DFT results

Formula, Space group, Case, Theory, Band gap calculated within the local density approximation [eV]
Cu8Si, Fm-3m, compare: mixture, DFT (LDA), 0.00
FeCoLi₄S₄, No. 1, compare: mixture, DFT (LDA), 0.00
YPt7Al4, I4/mmm, compare: mixture, DFT (LDA), 0.00